K2BiF8 (potassium bismuth fluoride) in C2/m was studied in r2SCAN meta-GGA, where its energy above hull equals 76 meV/atom, its cohesive energy equals 3.26 eV/atom, its density equals 3.63 g/cm³ and its formation energy with spin-orbit coupling equals -2.210 eV/atom.
Within r2SCAN meta-GGA, CaLa2O4 (calcium lanthanum oxide) in Pnma is found to have a mean Bader charge (Ca) of 1.58 e, a mean Bader charge (La) of 2.05 e and a mean Bader charge (O) of -1.42 e.
CaMnAs2 in P4/nmm was studied in r2SCAN meta-GGA, where its states at the Fermi level equals 0.16 per eV per atom.
Within r²SCAN+U, CrMoO4 (chromium molybdenum oxide) in I41md is found to have a log moment slope with log volume of 0.22 and a hydrostatic bulk modulus of 227 GPa.
La3Bi7 intermetallic in Cmmm was studied in r²SCAN+rVV10, where its mean Bader charge (La) equals 1.43 e and its mean Bader charge (Bi) equals -0.61 e.
Li3Ta3TeO12 in P1 was studied in r2SCAN meta-GGA, where its mean Bader basin volume (Li) equals 3.0 Å³, its mean Bader basin volume (Ta) equals 9.0 Å³, its mean Bader basin volume (Te) equals 8.3 Å³ and its mean Bader basin volume (O) equals 13.6 Å³.
Within HSE06 hybrid DFT, Ag2PbMnF8 (silver lead manganese fluoride) in P2/m is found to have a sizes of the largest moments within atomic spheres (Mn) of 2.58 μB.
Pb5Ti5O14 (lead titanium oxide) in P1 was studied in r²SCAN+U, where its bulk over shear modulus equals 1.80, its longitudinal sound speed equals 3.71 km/s, its transverse sound speed equals 2.10 km/s, its mean sound speed equals 2.33 km/s, its Debye temperature equals 288 K and its minimum lattice thermal conductivity equals 0.76 W/(m K).
CrPd9Zn2 intermetallic in P4/mmm was studied in r2SCAN meta-GGA, where its plasma frequency equals 3.67 eV, its rms Fermi velocity equals 2.66 ×10⁵ m/s, its resistivity times mean free path equals 11.6 ×10⁻¹⁶ Ω m², its lowest plasma frequency equals 3.04 eV, its highest plasma frequency equals 3.94 eV and its resistivity times mean free path along best axis equals 10.6 ×10⁻¹⁶ Ω m².
NH4NaMnP2O7·3H2O in Cc was studied in r²SCAN+U, where its nearest neighbours (O–H) equals 0.97 Å, its nearest neighbours (N–H) equals 1.02 Å, its nearest neighbours (P–O) equals 1.51 Å, its nearest neighbours (Mn–O) equals 2.15 Å and its nearest neighbours (Na–O) equals 2.30 Å.
Cs2CdZnF6 (cesium cadmium zinc fluoride) in Fm-3m was studied in r2SCAN meta-GGA, where its electron density of states mass equals 0.44 m_e, its effective density of conduction states at 300 K equals 7.2e+18 per cm³, its distance to the next conduction band equals 3.77 eV, its hole mass equals 1.3 m_e, its hole density of states mass equals 7.9 m_e and its effective density of valence states at 300 K equals 5.6e+20 per cm³.
MgZnS2 (magnesium zinc sulfide) in Pna21 was studied in r2SCAN meta-GGA, where its hole mass (along c) equals 1.4 m_e, its hole mass (along a) equals 1.7 m_e and its hole mass (along b) equals 1.8 m_e.
MgTiPdPt intermetallic in F-43m was studied in r2SCAN meta-GGA, where its nearest neighbours (Mg–Pd) equals 2.72 Å, its nearest neighbours (Mg–Pt) equals 2.72 Å and its nearest neighbours (Ti–Pd) equals 2.72 Å.
Ru2SrGeP in I4mm was studied in r2SCAN meta-GGA, where its mean Bader basin volume (Sr) equals 17.8 Å³, its mean Bader basin volume (Ru) equals 18.4 Å³, its mean Bader basin volume (Ge) equals 19.1 Å³ and its mean Bader basin volume (P) equals 18.4 Å³.
Within r2SCAN meta-GGA, Ca3Pd2 intermetallic in R-3 is found to have a resistivity times mean free path along worst axis of 36.9 ×10⁻¹⁶ Ω m².
Within r2SCAN meta-GGA, La6CoSn2 intermetallic in Fm-3m is found to have a bulk modulus of 40 GPa.